1. Ir(111) with one fcc-bound O atom per four top-layer Ir atoms (2×2 periodicity), surface Ir atom (bonded to 9 Ir, and to Cl of the adsorbate; 1.2 Å below the adsorbate-free surface's top heavy atom) beside reacted AlMeCl2 (split into AlCl2 (on Ir and O) and CH3 (on O)), areal coverage of 0.98 per square nanometer: r2SCAN on r2SCAN+rVV10 geometries (remark: other products may be lower) Bader atomic charge q(Ir) in the electronic ground state 0.05 e, Q_Bader of Ir (final state, incl. core-hole charge) -0.10 e